DFT results

Ga₃BP₄ (I4̄2m), at 12 GPa by MACE-MPA-0 (machine-learned potential) → atomic volume 16.3 Å3/atom